Q: What does r2SCAN give for Hf2MnHg2 (I4/mmm)?
A: The Wulff-shape surface energy Σγ_hkl A_hkl/ΣA_hkl is 1.05 J/m², the dominant facet family's share of the equilibrium crystal shape (ECS) area is 44 %, the particle flatness (Wulff model) is 2.04, the elongation of the equilibrium morphology is 1, the degree of sphericity of the equilibrium crystal habit is 0.86 and the formation energy at a particle size of 5 nm is 0.148 eV per atom.